PdCu₂ (C2/m, no. 12) by r²SCAN => calculated bandgap energy 0.00 eV
Rb₃BaMg₂H₉ (P-3m1, no. 164) by r²SCAN => hull distance 73 meV per atom, cohesive energy Ec 2.24 eV atom⁻¹, theoretical density 2.89 g/cm^3
Nb₉WO₂₅ (P4/n, no. 85) by r²SCAN+U => magnetization 0.023 T, spin polarisation at the Fermi level 75 %
Ca₂Ni₃P₄ (P-4m2, no. 115) by r²SCAN => bulk resistivity times mean free path along the axis where the product is largest 19.7 ×10⁻¹⁶ Ω m²